{"formula": "orthorhombic K5Mo4Re7O31", "sg": "Amm2", "xc": "r2SCAN", "remark": "the magnetic order is undecided", "largest atomic moment [μB]": 0.06, "magnetisation [T]": 0.01, "size of the spin polarisation at Fermi level [%]": 14}
{"formula": "α-sodium aluminum dioxide", "sg": "R-3m", "xc": "AFQMC on cohesion (with the RPA's size correction)", "cohesive energy by AFQMC [eV per atom]": 5.39, "share of the cohesive energy that comes from correlation [%]": 32}
{"formula": "tetragonal Ba3SnN", "sg": "P4/mmm", "xc": "r2SCAN", "largest atomic moment [μB]": 0.33, "magnetisation [T]": 0.05, "size of the spin polarisation at Fermi level [%]": 74, "lead of parallel spins over the best other order [meV per magnetic atom]": 0.0}
{"formula": "monoclinic Cu2SiSe3", "sg": "Cc", "xc": "HSEsol", "volume [Å³/atom]": 20.3}
{"formula": "orthorhombic CsCdAuS2", "sg": "Cccm", "xc": "r2SCAN+rVV10", "bulk modulus [GPa]": 26}
{"formula": "YZrSn", "sg": "Pnma", "xc": "r2SCAN", "net magnetic moment [μB/atom]": 0.54}
{"formula": "NaAlSi", "sg": "F-43m", "expt.": "NaAlSi (P4/nmm): band gap = 0 eV (a metal, no gap)", "xc": "r2SCAN", "calculated band gap [eV]": 0.62}
{"formula": "NaMnGa2O5", "sg": "C2/m", "xc": "r2SCAN+U", "volume [Å³/atom]": 11.0}